Calculated properties

With HSE, we obtain for P on Si's site next to a vacancy of Si in 4H-SiC in P63mc (4H polytype, charge -1, spin 1, on the hexagonal site of Si and the quasi-cubic site of Si, about Cs symmetry, nucleus: C with 3 Si at 1.82 Å, 3.32 Å from the atom with the most spin) a principal ¹³C hyperfine value (smallest in size) of 42.8 MHz, a principal ¹³C hyperfine value (middle in size) of 43.3 MHz, a principal ¹³C hyperfine value (largest in size) of 100 MHz and a core-polarization part of the isotropic ¹³C hyperfine coupling of -21.5 MHz.